Within DFT-r2SCAN, a Zn atom (bonded to 4 O; 3.74 Å from the defect) at an O vacancy holding one H (charge -1; as H on metal; the missing O was bonded to 4 Zn; nearest metals Zn at 1.5 Å, Zn at 1.7 Å, In at 2.1 Å, Zn at 2.7 Å and Zn at 3.3 Å) in a-InGaZnO (In:Ga:Zn = 1:1:4) (remark: such values missed their lab check; a learned potential made the glass; it may ionize in a larger cell; metals trap two of the electrons, and in HSE06 such forms are almost never as stable as charge +1) is found to have a ⁶⁷Zn C_Q of -14.7 MHz and an electric-field-gradient (EFG) asymmetry η of 0.70.